Computed values

Q: What does r2SCAN give for Si_Hf defect near the interface between amorphous HfO2 and the amorphous SiO2 beneath it (0.3 Å into the amorphous HfO2 from interface 2, at a site bonded to 7 O) (remark: one site in one model; not converged with the cell's size; the same calculation in HSE06 missed its lab check)?
A: The disproportionation energy U_eff for 2 D^q → D^(q+1) + D^(q−1), q = 0 is 4.54 eV and the disproportionation energy U_eff for 2 D^q → D^(q+1) + D^(q−1), q = -1 is -0.57 eV.

Q: What does HSE06 give for H interstitial near Si3N4 on both polar faces of Al0.25Ga0.75N (2.0 Å into the Al0.25Ga0.75N from interface 2, the N face, (000-1), of Al0.25Ga0.75N against Si3N4, bonded to 1 N at charge +1, bonded to 3 Al at charge -1) (remark: one site in one model; this method missed its lab check)?
A: The disproportionation energy U_eff for 2 D^q → D^(q+1) + D^(q−1), q = 0 is -2.66 eV.

Task: estimate the HISS result for a Ga vacancy near the HfO2/GaN(0001) interface (6.1 Å into the GaN from interface 1, the Ga face, (0001), of GaN against HfO2, at a site bonded to 4 N) (remark: one site in one model; the defect moves or rebonds away from this site; the same calculation in HSE06 missed its lab check).
Answer: disproportionation energy U_eff for 2 D^q → D^(q+1) + D^(q−1), q = +3 0.68 eV

Q: What does HSE06 give for a-HfO2/a-Al2O3 interface with a nearby oxygen vacancy (1.9 Å into the amorphous HfO2 from interface 1, at a site bonded to 3 Hf) (remark: one site in one model; this method missed its lab check)?
A: The disproportionation energy U_eff for 2 D^q → D^(q+1) + D^(q−1), q = 0 is 0.51 eV and the disproportionation energy U_eff for 2 D^q → D^(q+1) + D^(q−1), q = -1 is 0.00 eV.

Q: What does HSE06 give for an Al vacancy in the interfacial region of pseudomorphic Al0.5Ga0.5N on GaN(0001) (1.0 Å into the Al0.5Ga0.5N from interface 2, the N face, (000-1), of GaN against Al0.5Ga0.5N, at a site bonded to 4 N) (remark: one site in one model; the defect moves or rebonds away from this site; not converged with the cell's size; a broken-symmetry spin state; this method missed its lab check)?
A: The disproportionation energy U_eff for 2 D^q → D^(q+1) + D^(q−1), q = +2 is -0.31 eV.

Task: estimate the r2SCAN+rVV10 result for a W vacancy near the amorphous HfO2/monolayer WSe2 interface (3.2 Å into the monolayer WSe2 from interface 2, at a site bonded to 6 Se) (remark: one site in one model; the carrier is trapped on other atoms nearby; the same calculation in HSE06 missed its lab check).
Answer: disproportionation energy U_eff for 2 D^q → D^(q+1) + D^(q−1), q = 0 0.40 eV

Task: estimate the HSE06 result for In on Si's site near the interface of amorphous SiO2 on amorphous InGaZnO4 (0.9 Å into the amorphous SiO2 from interface 2, at a site bonded to 4 O) (remark: one site in one model; includes a wider rearrangement of the stack; involves a charge at which the stack's own anions bond to each other; not converged with the cell's size; this method missed its lab check).
Answer: disproportionation energy U_eff for 2 D^q → D^(q+1) + D^(q−1), q = 0 0.73 eV

Task: estimate the HISS result for C interstitial near the nitrided SiO2/4H-SiC interface on the polar (0001) and (000-1) faces (1.8 Å into the amorphous SiO2 from interface 1, the Si face, (0001), of 4H-SiC against nitrided SiO2, bonded to 1 C + 1 H at charge +2, bonded to 1 C + 2 Si at charge -2) (remark: one site in one model; the defect moves or rebonds away from this site; the same calculation in HSE06 missed its lab check).
Answer: disproportionation energy U_eff for 2 D^q → D^(q+1) + D^(q−1), q = 0 2.94 eV

Q: What does TASK give for an O vacancy near the interface of Si4O5N2 on Si(001) (4.7 Å into the amorphous Si4O5N2 from interface 1, at a site bonded to 2 Si) (remark: one site in one model; the defect moves or rebonds away from this site; its rebonding leaves an atom further out short of a bond; not converged with the cell's size; the same calculation in HSE06 missed its lab check)?
A: The disproportionation energy U_eff for 2 D^q → D^(q+1) + D^(q−1), q = +1 is 0.89 eV.

Q: What does HSE06 give for an Al vacancy in the interfacial region of pseudomorphic Al0.25Ga0.75N on GaN(0001) (1.0 Å into the Al0.25Ga0.75N from interface 2, the N face, (000-1), of GaN against Al0.25Ga0.75N, at a site bonded to 4 N) (remark: one site in one model; the defect moves or rebonds away from this site; a broken-symmetry spin state; this method missed its lab check)?
A: The disproportionation energy U_eff for 2 D^q → D^(q+1) + D^(q−1), q = +2 is 0.01 eV and the disproportionation energy U_eff for 2 D^q → D^(q+1) + D^(q−1), q = +1 is -0.25 eV.

Q: What does TASK give for an As vacancy near the interface of pseudomorphic In0.5Ga0.5P on GaAs(001) (7.7 Å into the GaAs from interface 1, at a site bonded to 4 Ga) (remark: one site in one model; the same calculation in HSE06 missed its lab check)?
A: The disproportionation energy U_eff for 2 D^q → D^(q+1) + D^(q−1), q = +2 is -0.36 eV, the disproportionation energy U_eff for 2 D^q → D^(q+1) + D^(q−1), q = +1 is 1.09 eV and the disproportionation energy U_eff for 2 D^q → D^(q+1) + D^(q−1), q = 0 is -0.09 eV.

Task: estimate the TASK result for V_Ga near the interface of SiO2 on polar Al0.25Ga0.75N surfaces (5.8 Å into the Al0.25Ga0.75N from interface 1, the metal face, (0001), of Al0.25Ga0.75N against SiO2, at a site bonded to 4 N) (remark: one site in one model; not converged with the cell's size; an unsure charge correction; the same calculation in HSE06 missed its lab check).
Answer: disproportionation energy U_eff for 2 D^q → D^(q+1) + D^(q−1), q = -1 0.47 eV and disproportionation energy U_eff for 2 D^q → D^(q+1) + D^(q−1), q = -2 0.35 eV

Q: What does HISS give for the oxygen vacancy (V_O) close to the interface of indium-terminated InP(001) with Al2O3 (0.1 Å into the amorphous Al2O3 from interface 1, the upper cation-terminated (001) face of InP against Al2O3, at a site bonded to 1 Al + 2 In) (remark: one site in one model; includes a wider rearrangement of the stack; not converged with the cell's size; a lower structure may be missing; the same calculation in HSE06 missed its lab check)?
A: The disproportionation energy U_eff for 2 D^q → D^(q+1) + D^(q−1), q = +1 is -0.38 eV.

Task: estimate the TASK result for Hf_In defect near the interface between amorphous HfO2 and the amorphous In2O3 beneath it (3.0 Å into the amorphous In2O3 from interface 1, at a site bonded to 6 O) (remark: one site in one model; includes a wider rearrangement of the stack; involves a charge at which the stack's own anions bond to each other; not converged with the cell's size).
Answer: disproportionation energy U_eff for 2 D^q → D^(q+1) + D^(q−1), q = +2 -1.36 eV

Q: What does r2SCAN give for a Ge monovacancy in the vicinity of the Si0.5Ge0.5(001)/SiO2 interface with Si0.5Ge0.5 epitaxially strained to Si (9.1 Å into the Si0.5Ge0.5 from interface 2, at a site bonded to 2 Ge + 2 Si) (remark: one site in one model; not converged with the cell's size; the same calculation in HSE06 missed its lab check)?
A: The disproportionation energy U_eff for 2 D^q → D^(q+1) + D^(q−1), q = 0 is 0.38 eV.

Q: What does r2SCAN give for O_i point defect near the interface of a-HfO2 on a-In3GaZn2O8 (4.3 Å into the amorphous In3GaZn2O8 from interface 2, bonded to 1 In + 2 O at charge +2, bonded to 3 In + 1 Zn at charge -2) (remark: one site in one model; includes a wider rearrangement of the stack; not converged with the cell's size; the same calculation in HSE06 missed its lab check)?
A: The disproportionation energy U_eff for 2 D^q → D^(q+1) + D^(q−1), q = -1 is -0.32 eV.

Task: estimate the TASK result for interstitial H near the SiO2/Si(111) interface (0.1 Å into the amorphous SiO2 from interface 1, bonded to 2 Si at charge +1, bonded to 1 Si at charge -1) (remark: one site in one model; its rebonding leaves an atom further out short of a bond; the same calculation in HSE06 missed its lab check).
Answer: disproportionation energy U_eff for 2 D^q → D^(q+1) + D^(q−1), q = 0 -0.12 eV

Task: estimate the HISS result for a Si vacancy near the interface of Al2O3 on 4H-SiC(0001) (1.4 Å into the 4H-SiC from interface 2, the C face, (000-1), of 4H-SiC against Al2O3, at a site bonded to 4 C) (remark: one site in one model; the defect moves or rebonds away from this site; includes a wider rearrangement of the stack; not converged with the cell's size; the same calculation in HSE06 missed its lab check).
Answer: disproportionation energy U_eff for 2 D^q → D^(q+1) + D^(q−1), q = +1 -0.24 eV

Q: What does r2SCAN give for missing O atom near the interface of an Al2SiO5 film on GaN(0001) (3.0 Å into the amorphous Al2SiO5 from interface 1, the Ga face, (0001), of GaN against Al2SiO5, at a site bonded to 1 Al + 1 Si) (remark: one site in one model; includes a wider rearrangement of the stack; not converged with the cell's size; a lower structure may be missing; the same calculation in HSE06 missed its lab check)?
A: The disproportionation energy U_eff for 2 D^q → D^(q+1) + D^(q−1), q = +1 is -1.35 eV.

Q: What does HISS give for interstitial H near the interface of amorphous ZrO2 on amorphous Al2O3 (4.2 Å into the amorphous ZrO2 from interface 2, bonded to 1 O at charge +1, bonded to 2 Zr at charge -2) (remark: one site in one model; the H stays a proton, with its electrons on the stack's own atoms; the same calculation in HSE06 missed its lab check)?
A: The disproportionation energy U_eff for 2 D^q → D^(q+1) + D^(q−1), q = 0 is -2.25 eV and the disproportionation energy U_eff for 2 D^q → D^(q+1) + D^(q−1), q = -1 is 2.51 eV.

Task: estimate the TASK result for an In vacancy in the interfacial region of pseudomorphic In0.5Ga0.5As on InP(001) (0.8 Å into the InP from interface 1, at a site bonded to 2 As + 2 P) (remark: one site in one model; the defect moves or rebonds away from this site; not converged with the cell's size; a broken-symmetry spin state; the same calculation in HSE06 missed its lab check).
Answer: disproportionation energy U_eff for 2 D^q → D^(q+1) + D^(q−1), q = 0 -0.38 eV

Q: What does HSE06 give for Al2O3/GaN(0001) with N_O near the interface (1.1 Å into the amorphous Al2O3 from interface 1, the Ga face, (0001), of GaN against Al2O3, at a site bonded to 2 Al + 1 Ga) (remark: one site in one model; includes a wider rearrangement of the stack; not converged with the cell's size; this method missed its lab check)?
A: The disproportionation energy U_eff for 2 D^q → D^(q+1) + D^(q−1), q = +4 is 0.54 eV.

Task: estimate the HSE06 result for a Ge monovacancy near the interface between HfO2 and Ge(001) (0.5 Å into the Ge from interface 1, the upper (001) face of Ge against HfO2, at a site bonded to 2 Ge + 2 O) (remark: one site in one model; includes a wider rearrangement of the stack; not converged with the cell's size; this method missed its lab check).
Answer: disproportionation energy U_eff for 2 D^q → D^(q+1) + D^(q−1), q = -1 0.95 eV, disproportionation energy U_eff for 2 D^q → D^(q+1) + D^(q−1), q = -2 -0.59 eV and disproportionation energy U_eff for 2 D^q → D^(q+1) + D^(q−1), q = -3 0.18 eV

Q: What does r2SCAN give for N on O's site near the interface of amorphous Al2O3 on amorphous InGa3Zn2O8 (1.1 Å into the amorphous InGa3Zn2O8 from interface 1, at a site bonded to 2 Ga + 1 In) (remark: one site in one model; includes a wider rearrangement of the stack; not converged with the cell's size; an unsure charge correction; its depth differs with its charge; the same calculation in HSE06 missed its lab check)?
A: The disproportionation energy U_eff for 2 D^q → D^(q+1) + D^(q−1), q = +4 is 0.34 eV and the disproportionation energy U_eff for 2 D^q → D^(q+1) + D^(q−1), q = +3 is 0.29 eV.